Simulation summary

1. (010) thortveitite-type lutetium pyrosilicate surface, terminated by Lu over 2 O: r2SCAN occupied surface-state energy referenced to the valence band top 0.39 eV, energy of the lowest unoccupied surface state below the CBM 0.65 eV, mean tensile surface stress (τ_11 + τ_22)/2 0.5 N/m
2. Na6CdCl8 (Fm-3m), O on Cl's site, site 24e at 0.24 0 0: r2SCAN with HSE06 band edges spectral width of the emission at room temperature (e⁻ capture, initial q = 0) 0.70 eV
3. (001) orthorhombic Ca3Au surface (Pnma, no. 62), terminated by Au over Ca: r2SCAN mean tensile surface stress (τ_11 + τ_22)/2 -0.6 N/m
4. orthorhombic Sr2Al2O5 (Ima2, no. 46), Mg substitutional on Al (MgAl), 4a site (0, 0, 0.5), most favorable growth conditions for the defect: r2SCAN with HSE06 band edges (remark: further charges may be stable; Its formation energy is below zero at every Fermi level, so either the crystal takes up this defect in bulk, or a competing phase that would limit it isn't listed) formation energy with the Fermi level at midgap -1.26 eV
5. NaBr·2H2O (P21/c), (010) surface, ending in H (out of HO) over O (out of HO) and H, from the bulk band edges: r2SCAN+rVV10 EA 1.3 eV
6. GdAl0.375Sc0.625O3 (Pnma, no. 62), substitutionally disordered alloy: r2SCAN average aluminum–oxygen nearest-neighbour (NN) separation 1.95 Å, average scandium–oxygen nearest-neighbour (NN) separation 2.08 Å
7. monoclinic tin(II) pyrophosphate (C2/c, no. 15): r2SCAN+rVV10 calculated monolayer energy gap 4.74 eV, calculated E_g,dir (monolayer) 4.92 eV, calculated E_g (monolayer, with SOC) 4.73 eV
8. rhombohedral titanium disulfide (R-3m, no. 166), Cl substitutional on S (ClS): r2SCAN+rVV10 with HSE06 band edges (0/+) thermodynamic transition level above the valence band edge 0.65 eV, (0/+) thermodynamic transition level below the conduction band edge 0.00 eV
9. triclinic Ti2O(PO4)2 (P-1, no. 2), Ga substitutional on Ti (GaTi), 2i site, fractional coordinates 0.14, 0.38, 0.31, growth regime where this defect forms most readily: r2SCAN with HSE06 band edges (remark: further charges may be stable) formation energy with the Fermi level at midgap 0.57 eV
10. PdB2O4 (I-42d), Ge on B's site, site 8d at 1.0 0.25 0.12: r2SCAN with HSE06 band edges (remark: further charges may be stable) emission bandwidth at room temperature for hole capture by a center of charge 0 0.54 eV
11. LiSbF6 (R-3), O on F's site: r2SCAN with HSE06 band edges emission bandwidth at room temperature for hole capture by a center of charge -1 0.84 eV
12. orthorhombic strontium stannate (Cmcm, no. 63), Li substitutional on Sr (LiSr): r2SCAN with HSE06 band edges (remark: further charges may be stable) number of singly occupied orbitals in the 0 charge state 1, number of singly occupied orbitals in the -1 charge state 0.00
13. rhombohedral magnesium sulfide (R3m, no. 160), F substitutional on S (FS), 3a position with (x, y, z) = (0, 0, 0.53): DD-RSH-CAM (0/+) thermodynamic transition level above the valence band edge 4.43 eV, (0/+) thermodynamic transition level below the conduction band edge 1.17 eV, (-/0) thermodynamic transition level above the valence band edge 4.66 eV, (-/0) thermodynamic transition level below the conduction band edge 0.94 eV
14. (100) monoclinic Y6As3PSe2 surface (C2/m, no. 12), terminated by Y2AsSe over Y2AsP: r2SCAN work function φ 3.0 eV
15. monoclinic Cu10Te4S13 (Cm, no. 8), S vacancy (VS), 4b site (0.37, 0.37, 0.52), under growth conditions most favorable to the defect: r2SCAN with HSE06 band edges (remark: further charges may be stable) formation energy with the Fermi level at midgap 0.95 eV
16. monoclinic ZnIn2SeS3 (P2/m, no. 10): r2SCAN+rVV10 calculated smallest direct gap 1.67 eV